First-principles data

HgMg₂SeTe₂ (Cm, #8) by PBEsol -> calculated minimum direct band gap 1.069 eV